Compound; Symmetry; Case; Method; Remark; Principal ¹⁷⁷Hf hyperfine value (smallest in size) [MHz]; Principal ¹⁷⁷Hf hyperfine value (middle in size) [MHz]; Principal ¹⁷⁷Hf hyperfine value (largest in size) [MHz]
HfZrO4; Pc; substitutional Ta impurity at the Hf site (Ta_Hf), polar orthorhombic phase, Hf and Zr in alternate (001) planes, charge -1, spin 1, about C1 symmetry, nucleus: Hf with 7 O at 2.05 to 2.27 Å, 3.53 Å from the atom with the most spin; HSE06; "hardly checked against measurements for such a metal; the isotropic part lacks core polarization"; 5.51; 5.73; 6.34
monoclinic HfO2; P21/c; N on O's site next to interstitial Li, charge -1, spin 1/2, on the O site with 4 Hf at a mean 2.20 Å, about C1 symmetry, nucleus: Hf with 7 O at 2.11 to 2.26 Å and 1 Li at 2.80 Å, with the most spin; HSE06; "hardly checked against measurements for such a metal; this charge is never the stable one; the orbital term is left out, and may be large; the isotropic part lacks core polarization"; -9.19; -26.3; -32.7